Simulation summary

| Compound | Space group | Case | Functional | Remark | Result |
|---|---|---|---|---|---|
| one Ir atom on free-standing monolayer h-BN with a single B vacancy, at 4% biaxial tension | - | initial adsorption site, periodic layer of 71 atoms per supercell | HSE06+rVV10 on r²SCAN+rVV10 geometries | - | HOMO energy relative to the vacuum level on the atom's side -5.86 eV; LUMO energy relative to the vacuum level on the atom's side -2.49 eV |
| quartz (SiO2) | P3221 | pair made of silicon-site tin and an oxygen vacancy defect, charge +1, spin 1/2, about C1 symmetry, nucleus: O with 1 Si at 1.60 Å and 1 Sn at 1.93 Å, 1.93 Å from the atom with the most spin | r²SCAN on HSE06 geometries | this charge is never the stable one | ¹⁷O CQ -5.54 MHz; spin-up minus spin-down electron count in the atom's Voronoi cell 0.070 electrons |